First-principles data

cubic ScRuRhAl (F-43m, #216)
functional: r²SCAN
electrons per atom (filled shells, Al 3p): 2.1
band centre from the Fermi level (filled shells, Al 3p): -3.09 eV